Calculated properties

Within DFT (r2SCAN), KLaTi2O6 (space group Pmm2) (remark: doubtful) is found to have an average nearest-neighbor distance of 2.081 Å.
Within DFT (PBEsol), In6P5As (space group Cm) (under uniaxial strain of +2% in the [001] direction, other dimensions fixed) is found to have an average nearest-neighbor distance of 2.561 Å, a shortest center-to-vertex distance in the As coordination polyhedron of 2.620 Å and a maximum first-shell bond length around arsenic of 2.639 Å.
Ca3PbF8 (space group Cmmm) (+3% biaxial strain in the (001) plane, other dimensions held) was studied in DFT (PBE), where its average nearest-neighbor distance equals 2.448 Å, its shortest center-to-vertex distance in the Pb coordination polyhedron equals 2.563 Å and its maximum first-shell bond length around lead equals 2.602 Å.
Within DFT (PBEsol), Ni2Zn2SbAs (space group P4mm) (under uniaxial strain of -1.5% in the [001] direction, other dimensions fixed) is found to have an average nearest-neighbor distance of 2.512 Å, a shortest center-to-vertex distance in the As coordination polyhedron of 2.525 Å and a maximum first-shell bond length around arsenic of 2.598 Å.